compound	case	method	remark	relaxation volume in charge state 0 [Å^3]	min. slope of formation energy vs. (001) biaxial tensile strain across orientational variants of the defect, charge 0 [meV/%]	largest (most positive or least negative) strain derivative of the formation energy among defect orientations, (001) biaxial tension, q = 0 [meV/%]	strain sensitivity of the defect formation energy under [110] uniaxial tensile stress, signed minimum over orientations (q = 0) [meV/%]	maximum ∂E_form/∂ε over orientations, uniaxial tension along [110] with lateral relaxation, charge state 0 [meV/%]
zinc-blende carborundum	Si vacancy defect (Vac_{Si}), most stable configuration of each charge state	r²SCAN	the spin is unsure; not checked against measurements	3.4	-91	-51	-49	-27